Computed values

According to B3LYP-D4/C-PCM with no outer waters, aqueous-phase [Cd(NO₃)(H₂O)₅]+ (distorted pentagonal bipyramidal, singlet, ligand bound by 2 O; ligand, in any protonation state: nitrate) has a shortest Cd–O bond distance to the ligand of 2.491 Å, a longest bond length from Cd to the ligand's O of 2.518 Å, a shortest Cd–O(aqua) bond length of 2.325 Å and a maximum Cd–O distance to coordinated water of 2.375 Å.